Crystal & Symmetry & Theory & Formation energy from the elements [eV per atom] \\
\hline
Zr$_{2}$As$_{2}$O & C2/m, monoclinic & AM05 & -1.60 \\